{"compound": "CaYNO", "space_group": "P4/mmm", "method": "SCAN", "V/N [Å^3/atom]": 14.3}
{"compound": "tetragonal BaAlCuAs2", "space_group": "I-4m2, tetragonal", "method": "PET-OMAD-S (machine-learned potential)", "V/N [Å^3/atom]": 21.5}